First-principles data

* OH-terminated amorphous HfO2 (6.7 OH nm⁻²), reaction O-H* + HfCp(NMe2)3 → O-Hf(C5H5)(NMe2)2* + HNMe2 (HfCp(NMe2)3 = (cyclopentadienyl)tris(dimethylamido)hafnium) at a full inhibitor layer of butyltrihydroxysilane (bound by Si(nBu)(OH)3 + OH* → SiC4H11O3* + H2O; 4.2 per nm²), 1.19 nm² surface unit cell: ωB97M-V//r2SCAN+rVV10 (remark: not checked against measurements; from a constrained structure, not a true saddle; one patch of a glass that a learned potential made; the reference layer relaxed to a lower form) transition-state energy (relative to the separated reactants) 6.44 eV, activation barrier (from the adsorbed state) 7.41 eV, shift of the transition-state energy by the inhibitor (inhibited less uninhibited surface, each at its best site) 8.25 eV
* reaction Ru(Me-amd)2* + O* → Ru(CH3NC(CH3)NCH2)(Me-amd)* + OH* on Ru(0001), Me-amd: N,N'-dimethylacetamidinate: optB88-vdW//rev-vdW-DF2 (remark: this method puts whole depositions too far uphill) reaction energy (each species adsorbed separately) 0.36 eV
* gas-phase EI fragmentation FNO2 + e⁻ → [FNO]⁺ (ion–neutral complex) + O + 2e⁻: CCSD(T)//ωB97X-D3(BJ) (remark: not checked against measurements; a large triples correction) thermochemical threshold energy at 0 K 14.42 eV
* single-layer GeS with the SnS-type structure, at +4% strain along the zigzag axis with the other axis held, in a form with the cell's two metals shifted opposite ways, on the polar form's lattice: r2SCAN meta-GGA (remark: not checked against measurements) energy relative to the polar form 223.90 meV per 4-atom cell
* single-layer SnTe with the SnS-type structure, structural relaxation initialized in a polar state: r2SCAN+rVV10 (remark: not checked against measurements) shortest Sn-Te distance (Sn with 5 neighbors) 2.90 Å, longest Sn-Te distance (Sn with 5 neighbors) 3.38 Å
* gaseous GeCpCl3, name: trichloro(cyclopentadienyl)germane: binary-encounter-Bethe (BEB) theory on Hartree-Fock orbitals with an ωB97M-V threshold (remark: not checked against measurements) peak total electron-impact ionization cross section 21.9 Å², electron energy at the peak of the ionization cross section 72 eV
* NiPd2Te2 (Ibam), DFT-r2SCAN optimised structure, c0 < a0 < b0: HSE06 + Boltzmann transport with a constant mean free path (remark: the same calculation in r2SCAN missed its lab check; the mean Hall coefficient's sign depends on the scattering that is assumed) ordinary weak-field Hall coefficient at 295 K (negative if electron-like) (field along a) -0.259 ×10⁻¹⁰ m³/C, ordinary weak-field Hall coefficient at 295 K (negative if electron-like) (field along b) -4.05 ×10⁻¹⁰ m³/C, ordinary weak-field Hall coefficient at 295 K (negative if electron-like) (field along c) -0.338 ×10⁻¹⁰ m³/C, ordinary weak-field Hall coefficient at 295 K (negative if electron-like) (averaged over directions) -1.55 ×10⁻¹⁰ m³/C
* Al solute at the Σ13 (431)/[-111] symmetrical tilt grain boundary of fcc Cu, segregation site: most compressed Cu, boundary area per solute atom = 0.98 nm²: r2SCAN meta-GGA (remark: this method missed its lab check) segregation energy from a substitutional site in bulk Cu (negative if bound) 0.01 eV
* polar orthorhombic (Pca21) Hf0.5Zr0.5O2 with Fe on 18.8% of the cation sites and compensating vacancies on 4.69% of the O sites, stress-free, one quasi-random Hf13Zr13Fe6O61 cell, single domain, axis 1 the long one and 3 along the polarization as counted from fluorite: r2SCAN meta-GGA (remark: not checked against measurements; an electronic state is unsure) elastic constant C44 67 GPa, elastic constant C55 65 GPa, elastic constant C66 90 GPa
* a-InGaZnO (In:Ga:Zn = 2:1:2), In atom (neighbours O at 2.09, 2.14 and 2.15 Å; nearest metal Ga at 2.95 Å; 1.79 Å from the defect) with the most spin in its sphere at an O vacancy holding one H (charge 0; as H on metal; the missing O was bonded to 2 In and 1 Ga; nearest metals Ga at 1.6 Å, In at 1.8 Å, In at 3.2 Å, Ga at 3.2 Å and Zn at 3.5 Å): LAK on r2SCAN geometries (remark: not checked against measurements; a learned potential made the glass; the isotropic part lacks core polarization; this form is never the stable one in HSE06) isotropic ¹¹⁵In hyperfine coupling 5733 MHz, principal ¹¹⁵In hyperfine value (smallest in size) 5622 MHz, principal ¹¹⁵In hyperfine value (middle in size) 5626 MHz, principal ¹¹⁵In hyperfine value (largest in size) 5951 MHz
* interstitial Ni inside the layer in free-standing monolayer 2H-MoS2: r2SCAN+rVV10 (remark: the same atoms are lower as another defect; such values missed their lab check) transition level above valence band (+1/0) 0.15 eV, transition level below conduction band (+1/0) 1.61 eV, transition level relative to the vacuum level (+1/0) -6.01 eV
* CH3 adsorbed on Al/Co-terminated CoAl(110): RPBE//rev-vdW-DF2 (remark: the same calculation in rev-vdW-DF2 missed its lab check) adsorption energy (negative if bound) -1.69 eV, formation energy (against CH4(g) and H2(g)) 0.68 eV
* pristine TiN(100) surface, reaction SiMe3(NMe2) → SiMe3* + NMe2* (dissociative adsorption), surface cell area 1.16 nm²: r2SCAN+rVV10 (remark: this method missed its lab check on barriers; a lower path may exist) transition-state energy (relative to the separated reactants) 0.04 eV, reverse barrier 0.61 eV
* lutetium-doped ZrO2 in the polar Pca2_1 phase, Lu on 12.5% of cation sites with compensating V_O on 3.12% of O sites, σ = 0, single SQS configuration, Zr28Lu4O62: GGA-PBEsol mean static permittivity (at fixed strain) 29.8, static permittivity along the long axis a (at fixed strain) 23.2, static permittivity along b (at fixed strain) 28.3, static permittivity along the polar axis c (at fixed strain) 37.9
* beta-Si3N4 (P63/m), interstitial Ir, net spin 1 μB at charge -2 and 0 μB at charge -3, in a metastable form at charge -3: r2SCAN meta-GGA (remark: one charge is never the lowest (negative U); such barriers missed their lab check, and real ones can be far lower) classical capture barrier from the configuration-coordinate curves (electron capture at charge -2) 0.12 eV, Marcus capture barrier (electron capture at charge -2) 0.15 eV
* adsorbate-free Si(001)-(2x1), band of the antisymmetric Si-H stretch of SiH2 bonded to two Ge (one mode per cell) at the reacting site after the step SiH2(g) → SiH2* (at neighbouring atoms of two dimers in one row (bare Ge and bare Ge)), 2.4 nm² supercell: rev-vdW-DF2 (remark: not checked against measurements; the product may have lower forms) infrared intensity (per cell, field normal to the surface) 35 km/mol
* Pca2₁ ZrO2 with 6.25% Sn on the cation sites, unstressed, one Zr30Sn2O64 SQS, +P to −P along the lowest unconstrained path located, 32 f.u. switched: r2SCAN+rVV10 (remark: the saddle is unconfirmed) volume per cation site (at the transition state) 34.07 Å³, theoretical band gap (at the transition state) 4.49 eV
* clean Mo(110), surface Mo atom (bonded to 10 Mo, and to Cl of the adsorbate; level with the adsorbate-free surface's top heavy atom; one of 4 alike) beside reacted AlCl3 (split into AlCl (on Mo) and 2 × Cl (on Mo)), coverage = 0.89/nm2: PBEsol ΔSCF on r2SCAN+rVV10 geometries (remark: its lab check passed, but had no case like this; other products may be lower) core-level Mo 3d5/2 binding energy (from the Fermi level, calibrated to one measured line) 227.73 eV, core-level Mo 3d5/2 binding-energy shift (relative to the substrate's own line) -0.16 eV
* 4H-SiC(0001):H surface, neutral N atom on Si's site, 0.98 nm² surface cell: r2SCAN+rVV10 (remark: includes a rearrangement of the surface; the dopant has lost some of that site's bonds) change in the cell's outward dipole (with N in the top atomic layer, from the slab with N in the fifth atomic layer) 0.05 e Å, change in the cell's outward dipole (with N in the third atomic layer, from the slab with N in the fifth atomic layer) 0.03 e Å
* gas-phase dissociative electron attachment e⁻ + MoCpCl(CO) → MoCl(CO)⁻ + Cp: r2SCAN-D4//ωB97X-D3(BJ) (remark: not checked against measurements) thermochemical threshold energy at 0 K 2.20 eV
* tetragonal (P42/nmc) ZrO2 doped with 3.12 at.% Si (cation basis), σ = 0, single SQS configuration, Zr31SiO64: DFT-LDA (remark: the same calculation in r2SCAN+rVV10 missed its lab check) energy relative to the polar Pca21 phase -31.9 meV per formula unit
* Hf (P63/mmc), interstitial N, under 1 bar each of NH3 and H2, if no compound forms: r2SCAN meta-GGA (remark: this method missed its lab check on heats of solution; beyond the dilute limit, so only a formal value) log10 of the solubility in N atoms per host atom (100 °C) 50.6, log10 of the solubility in N atoms per host atom (400 °C) 28.6, log10 of the solubility in N atoms per host atom (800 °C) 18.6
* CI2 + O channel of gas-phase COI2 dissociation: ωB97M-V//ωB97X-D3(BJ) (remark: not checked against measurements) bond dissociation energy at 0 K 7.42 eV
* free-standing Hf0.5Zr0.5O2 slab (parent phase: tetragonal P42/nmc, orientation: (110), cation layers: 6), indexed on a 3.6 × 3.6 × 5.2 Å cell, Hf and Zr in alternate planes, 2×1 cell, bare, held to its symmetry: r2SCAN on r2SCAN+rVV10 geometries (remark: not checked against measurements) energy of the crystal that it was cut from relative to the bulk monoclinic (P21/c) phase 114.1 meV per cation
* dissociation of gaseous Ti(NH3) into Ti and NH3: ωB97M-V//ωB97X-D3(BJ) (remark: not checked against measurements; a ground state's spin is unsure) bond dissociation energy at 0 K 0.62 eV
* ZrO2:(Gd,F) in the polar Pca2₁ phase, 12.5% cation-site Gd and 6.25% anion-site F, σ = 0, single SQS configuration, Zr28Gd4O60F4: GGA-PBEsol (remark: not checked against measurements; 4f levels left out) theoretical band gap (counting any defect levels) 3.86 eV
* am-InGaZnO4, O atom (bonded to 1 In and 2 Ga; 2.17 Å from the defect) at interstitial H (charge -1; as a hydroxyl; nearest metals Ga at 2.2 Å, Zn at 2.4 Å, Ga at 2.4 Å, In at 2.9 Å and Ga at 3.0 Å): LAK on r2SCAN geometries (remark: such values missed their lab check; a learned potential made the glass; metals trap two of the electrons, and in HSE06 such forms are almost never as stable as charge +1; includes a lasting rearrangement of the glass) quadrupole coupling C_Q of ¹⁷O 5.72 MHz
* hydroxylated (-111) surface of monoclinic ZrO2, with 4.5 bridging OH groups per nm², reaction C6H6N* + H2O → aniline + OH* at a full inhibitor layer of aniline (bound by aniline + OH* → C6H6N* + H2O; 2.3 per nm²), 1.33 nm² surface unit cell: rev-vdW-DF2//r2SCAN+rVV10 (remark: r2SCAN+rVV10 missed its lab check on layers' densities and losses) activation barrier (from the adsorbed state) 0.33 eV, transition-state energy (relative to the separated reactants) -0.50 eV, reaction energy (from the separated reactants to the adsorbed products) -1.05 eV, reaction energy (from the separated reactants to the separated products) 0.03 eV, desorption energy of the gaseous product 1.08 eV
* the gas-phase dissociative ionization e⁻ + SeH(tBu) → SeH + tBu⁺ + 2 e⁻: ωB97M-V//ωB97X-D3(BJ) (remark: not checked against measurements) thermochemical threshold energy at 0 K 9.09 eV
* gas-phase ion-pair formation e⁻ + OtBu → tBu⁺ + O⁻ + e⁻, parent molecule: tert-butoxyl radical: B2GP-PLYP-D3(BJ)//ωB97X-D3(BJ) (remark: not checked against measurements) thermochemical threshold energy at 0 K 9.13 eV
* bilayer of α-In2Se3 (fourfold side up) on α-In2Se3 (fourfold side down) midway between AbBcA BaCcB and AbBcA CbAaC stacking, ε_biaxial = +1%, registry given bottom first, anions in caps: DFT-LDA (remark: not checked against measurements) energy relative to AbBcA BaCcB stacking 27.11 meV per unit cell, interlayer spacing between the facing atomic planes 2.909 Å
* gaseous MoI⁻, anion of: molybdenum monoiodide: ωB97M-V//ωB97X-D3(BJ) ground-state spin multiplicity 7